Calculated properties

crystal & case & theory & remark & E_removal (easiest site found, any ligands from the surface) [eV] \\
\hline
SrO-terminated tetragonal SrTiO3(001), initially bare, with 5.0 O per nm² each replaced by 2 F & removal of one surface atom as SrF2(g), 1.21 nm² supercell & RPBE//r2SCAN+rVV10 & not checked against measurements; a rebuilt layer, which a real surface needn't reach; an upper bound & 3.48 \\
4H-SiC(000-1), with one H on each top C atom, after replacing 9.2 H per nm² by Br & removal of one surface atom as CBr4(g), 0.98 nm² cell & rev-vdW-DF2//r2SCAN+rVV10 & not checked against measurements; a rebuilt layer, which a real surface needn't reach; an upper bound; on the hexagonally stacked one of this polytype's two terraces & 7.82 \\
initially clean Si(111)-(2×2) adatom–rest-atom surface after adsorption of 15.6 Br atoms per nm² & removal of one surface atom as SiBr4(g), 1.53 nm² supercell & HSE06//r2SCAN+rVV10 & not checked against measurements; a rebuilt layer, which a real surface needn't reach; an upper bound & 0.08 \\
Ge(100) 2×1 with both atoms of every dimer bearing one H, and Br in place of 1.6 H per nm² & removal of one surface atom as GeBr2(g), 1.28 nm² supercell & r2SCAN+rVV10 & not checked against measurements; an upper bound & 4.76 \\
surface-hydroxylated m-ZrO2(001) having 7.5 bridging hydroxyls (OH) per nm² and then taking up 5.6 HCl/nm² & removal of one surface atom as H2O(g), 1.07 nm² supercell & rev-vdW-DF2//r2SCAN+rVV10 & not checked against measurements; a rebuilt layer, which a real surface needn't reach; an upper bound & 1.12 \\